{"compound": "BaAu3Si", "space_group": "Pm-3m", "method": "hybrid DFT (HSE06)", "remark": "doubtful: it includes the strain energy of another functional's geometry", "relative total energy (I4mm phase taken as zero) [meV atom⁻¹]": 59.07}